{"formula": "*Al(CH3CH(CH2)CH3)2Cl → *Al(CH3CH(CH2)CH3)2 + *Cl on γ-TiAl(110) (Al-terminated)", "xc": "rev-vdW-DF2", "remark": "this method missed its lab check", "forward activation barrier from the adsorbed reactant [eV]": 0.18, "transition-state energy referenced to the vapour-phase reactant [eV]": -1.35}